Simulation summary

[r²SCAN ΔSCF on r²SCAN+rVV10 geometries] hydroxylated (-111) face of monoclinic-phase ZrO2 bearing 4.5 bridging OH groups per square nanometer, surface O atom (bonded to H and Zr, and to P of the adsorbate; 0.5 Å above the adsorbate-free surface's top heavy atom) beside reacted PCl3 (split into ClP (on O) and 2 × Cl (on Zr)), adsorbed at an areal density of 0.75/nm² (remark: its lab check passed, but had no case like this; other products may be lower): core-level O 1s binding energy (from the vacuum level of the adsorbate-free surface, calibrated to one measured line) = 537.78 eV, core-level O 1s binding-energy shift (relative to the substrate's own line) = 3.11 eV, initial-state part of the O 1s shift (relative to the substrate's own line) = 1.98 eV, final-state (screening) part of the O 1s shift (relative to the substrate's own line) = 1.13 eV
[optB88-vdW//rev-vdW-DF2] reaction HCHO* → CH2* + O* on Ru(0001) precovered with 2.9 TMM per nm², 1.02 nm² cell, tmm: trimethylenemethane (remark: the same calculation in rev-vdW-DF2 missed its lab check on clean surfaces' barriers): activation barrier from the adsorbed reactant = 1.07 eV, reverse activation barrier from the separately adsorbed products = 1.93 eV, energy of the transition state less that on the clean surface, both relative to the gas = 0.65 eV
[GGA-PBEsol] alpha-cristobalite SiO2 (101) surface carrying 4.9 × 10¹⁴ single silanols/cm², band of the Si-O stretch of O bonded to Si and Zn (one mode per cell) at the reacting site after the step O-SiMe3* + ZnEt2 → O-ZnEt* + SiMe3Et (earlier: SiMe3(NMe2) binds at O-H and loses NMe2 as HNMe2), simulation cell of 1.6 nm² (remark: not checked against measurements; the product may have lower forms; rough, from few k-points): infrared intensity (per cell, summed over both in-plane directions) = 280 km/mol
[RPBE-D3//r²SCAN+rVV10] SiMe3(NHSiMe3) adsorbed on Si0.5Ge0.5(100)-(2×1), with one Cl on each dimer atom, undissociated, 0.82 molecules/nm² (remark: not checked against measurements; one random arrangement of the alloy): adsorption energy (negative if bound) = -0.48 eV